surface reaction SiCl3* → SiCl2* + Cl* on the Si-terminated PtSi(011) surface (axes b < a < c) by RPBE//rev-vdW-DF2 (remark: not checked against measurements) → reaction energy with each species adsorbed separately -0.18 eV
bixbyite In2O3 (Ia-3), interstitial O, charge -1, spin 1/2, about C1 symmetry, nucleus: In with 7 O at 2.15 to 2.33 Å, 2.15 Å from the atom with the most spin by PBEsol on HSE06 geometries (remark: this charge is never the stable one; the isotropic part lacks core polarization) → isotropic hyperfine coupling constant a_iso for ¹¹⁵In -124 MHz, anisotropic ¹¹⁵In hyperfine interaction constant b (A∥ = a + 2b) -2.10 MHz